With rev-vdW-DF2, we obtain for the reaction H2* → 2 H* on Ir(211) precovered with 2.2 (Cp) per nm² (1.82 nm² cell) (remark: not checked against measurements; it may split as it lands) a reaction energy with each species adsorbed separately of -1.04 eV.